Computed values

* elementary step CH₃NCH₂* + * → CH₃NCH* + H* on Mo(110): rev-vdW-DF2 C–H distance in the transition state, breaking bond 1.55 Å, imaginary frequency of the transition state (magnitude, rigid slab) 875 cm⁻¹, net Bader charge of the adsorbate at the transition state -1.02 e, change in forward activation energy on including zero-point energy -0.12 eV
* CuAu-ordered GaAlAs2 [P-4m2], Ta on Ga's site, an ordered alloy: r2SCAN with HSE06 band edges (remark: such peaks were too low in GaN) luminescence peak if a centre of charge +1 captures an electron radiatively 0.88 eV
* wurtzite GaN [P63mc], Ru on Ga's site, charge +1, atom: N with 1 Ru at 1.95 Å and 3 Ga at 1.98 to 1.99 Å, 1.9 Å from the defect: HSE06 ΔSCF on r2SCAN geometries (remark: such values missed their lab check) N 1s binding energy shift with respect to the pristine bulk 0.85 eV
* a-In-Ga-Zn-O (In:Ga:Zn = 5:1:6) containing an H_i defect, 162-atom supercell, sample 1: HSE06 + transition-state theory with r2SCAN prefactors (remark: a learned potential made the glass; the activation energy is too high, to judge by measurements) diffusion activation energy of the defect (charge state +1, 100–400 °C) 1.10 eV, log₁₀(D₀ / cm² s⁻¹) for charge state +1, 100–400 °C -1.2
* 180° domain boundary on (21-30) in wurtzite ZnS, kinked IDB*, kink spacing 2½ cells, migrating by kink motion, +4% biaxial strain perpendicular to the polar axis: LDA on r2SCAN+rVV10 geometries (remark: not checked against measurements) γDW 143.2 mJ/m², DW migration barrier (whole wall, one step) 75.7 mJ/m²
* step c-[CH₂CH₂CH₂CH₂CH₂](ad) → c-[CH₂CH₂CH₂CH₂CH](ad) + H(ad) on the Si-terminated (011) facet of PtSi (b < a < c): harmonic transition-state theory on r2SCAN+rVV10//rev-vdW-DF2 (remark: the same calculation in rev-vdW-DF2 missed its lab check on barriers) log₁₀ of the forward rate constant kf (s⁻¹) at 200 °C 2.4, log₁₀ of the forward rate constant kf (s⁻¹) at 300 °C 4.0, log₁₀ of the forward rate constant kf (s⁻¹) at 400 °C 5.1, common logarithm of the rate constant of the back reaction in s⁻¹ per site, at 300 °C and unit coverages -7.7, log10 of the reaction probability per gas-surface collision at 300 °C -7.9
* gas-phase EI fragmentation pathway Sb(NH₂)₃ + e⁻ → [Sb(NH₂)₂]⁺ + NH₂ + 2e⁻: B2GP-PLYP-D3(BJ)//ωB97X-D3(BJ) (remark: not checked against measurements) thermochemical threshold at 0 K 9.26 eV
* SiCl₄ on 4H-SiC(0001) terminated by one H atom per surface Si atom, intact molecule, surface coverage 1.02 nm^-2: RPA@PBEsol//r2SCAN+rVV10 (remark: not checked against measurements) E_ads (negative for stable adsorption) -0.21 eV
* oxygen atom at a regular site near the amorphous SiO₂/amorphous InGaZnO₄ interface, structural model 2, 6.6 Å into the amorphous InGaZnO4 from interface 1, total charge +1, reaction: O-H → H on another O, sought towards the channel's middle: r2SCAN + harmonic transition-state theory (remark: one path at one site in one model; only H's modes are counted; no tunnelling; not checked against measurements) kf,H/kf,D at 125 °C 3.4, kf,H/kf,D at 400 °C 2.2, ratio of reverse rate constants for H and D, kr(H)/kr(D), at 125 °C 2.8, ratio of reverse rate constants for H and D, kr(H)/kr(D), at 400 °C 1.9
* orthorhombic antipolar HfO₂ (space group No. 61, Pbca) containing lutetium on 6.25% and niobium on 6.25% of its cation sites, fully relaxed, single Hf₂₈Lu₂Nb₂O₆₄ SQS: r²SCAN (remark: not checked against measurements) energy above the polar orthorhombic phase (Pca2_1) -14.2 meV per formula unit
* low quartz (SiO₂), vacancy–B complex (VO–BSi), N↑ − N↓ equivalent to 0 μB at q = +1 and 1 μB at q = 0, higher-lying local minimum at q = +1: HSE (remark: such values missed their lab check) relaxation energy in charge state +1, from the equilibrium geometry of charge state 0 2.23 eV, SHR in charge state +1, from the geometry of charge state 0 57, effective mode energy in charge state +1, one-dimensional +1/0 configuration coordinate 35 meV, relaxation energy in charge state 0, from the equilibrium geometry of charge state +1 2.84 eV, SHR in charge state 0, from the geometry of charge state +1 52, effective mode energy in charge state 0, one-dimensional +1/0 configuration coordinate 51 meV
* reaction MnH(CO)₂(g) + e⁻ → Mn(CO)₂⁺(g) + H(g) + 2e⁻: r2SCAN-D4//ωB97X-D3(BJ) (remark: not checked against measurements; a ground state's spin is unsure) thermochemical threshold at 0 K 9.16 eV